MgCdTeSe (space group P4/mmm)
functional: MS-B86bl
DOS near E_F (about ±0.2 eV): 0.131 states/eV per atom